Compound & Symmetry & System & Method & Result & measured \\
\hline
NaSnP & P63mc & - & r2SCAN & theoretical density 3.75 g/cm³; energy relative to competing phases -44 meV atom⁻¹ & - \\
LiSc(CN$_2$)$_2$ & P2/m, monoclinic & - & r2SCAN+rVV10 & formation energy -0.87 eV atom⁻¹ & - \\
LiBF4 & I-4 & - & r2SCAN, of the electrons alone, at long wavelengths & optical index n 1.247; refractive index anisotropy (Δn) 0.002 & - \\
CaPb$_2$As$_2$ & R$\bar{3}$m, rhombohedral & - & rev-vdW-DF2 & theoretical density 6.97 g/cm³; energy relative to competing phases -63 meV atom⁻¹; total DOS at the Fermi energy 0.04 per eV per atom & - \\
Cs2SeI6 & Fm-3m & - & HSE06 & calculated band gap 1.36 eV & - \\
K2HfSe3 & R-3 & - & r2SCAN+rVV10 & theoretical density 4.87 g/cm³; energy relative to competing phases 13 meV atom⁻¹; cohesive energy (E$_{coh}$) 4.33 eV atom⁻¹ & - \\
Ba3Ga3TaSi2O14 & P321 & - & r2SCAN & calculated E$_g$ (direct) 4.62 eV & - \\
TbTaRu2 & Fm-3m & - & r2SCAN & formation energy -0.37 eV atom⁻¹ & - \\
alpha-selenium dioxide & - & start: r²SCAN & G0W0 from r2SCAN & min. E$_g$^dir (G0W0, r2SCAN start) 6.09 eV; ΔE$_g$ (direct minus fundamental, G0W0 from r²SCAN) 0.28 eV & - \\
Sr$_2$RhGe & P4/nmm, tetragonal & - & anisotropic Eliashberg theory in PBEsol & T$_c$ obtained by solving the anisotropic Eliashberg equations 0.0 K & - \\
MgCu2-type SrAl$_2$ & - & - & r2SCAN & magnetic moment 0.00 μ_B/atom & - \\
cadmium metagermanate perovskite & - & - & r2SCAN & wave-like tunneling fraction of the lattice thermal conductivity at 300 K from the Boltzmann transport equation with r2SCAN 9 %; κ$_L$,max/κ$_L$,min (r2SCAN, 300 K) 1.1; r2SCAN phonon thermal conductivity κ$_{ph}$ in the direction of poorest heat conduction at 300 K 6.73 W/(m·K); mode-averaged phonon linewidth normalized by frequency at 300 K with the r2SCAN meta-GGA 2.6 %; lattice thermal conductivity along the most conductive direction at 300 K (BTE, r2SCAN) 7.18 W/(m·K); phonon MFP at 50% of cumulative κ$_L$ at 300 K from the Boltzmann transport equation with r2SCAN 62.1 nm & - \\
CsSnF$_5$ & C2/m, monoclinic & - & r2SCAN & magnetic moment 0.00 μ_B/atom & - \\
BaTeO$_3$ (barium tellurite) & R3m, rhombohedral & - & r2SCAN & DOS effective mass of electrons m$_{de}$ 1.45 mₑ; lightest principal electron mass 0.46 mₑ; electron effective mass in the heaviest direction 0.80 mₑ; energy separation to the next conduction band at the CBM 0.00 eV; valence-band DOS effective mass 2.42 mₑ; hole effective mass in the lightest direction 0.68 mₑ & - \\
Ge$_3$SeS$_2$ & P3m1, trigonal & - & r2SCAN & atomic volume 22.3 Å³/atom & - \\
Tl2Te3 & Pnma & - & r2SCAN & theoretical density 7.22 g/cm³; energy relative to competing phases 33 meV atom⁻¹; cohesive energy (E$_{coh}$) 2.40 eV atom⁻¹ & Tl2Te3 (monoclinic, Cc): density = 7.988 g/cm³ (X-ray density, X-ray diffraction) \\